Simulation summary

Compound  Symmetry  System  Method  Result
ordered Mg₇Al₀.₅Ga₀.₅  #38  +1.5% shear strain between [100] and [001]  PBEsol  computed energy band gap 0.0 eV
Pb₂Fe₃O₅  #10  -  PBE+U  E_f -1.3 eV atom⁻¹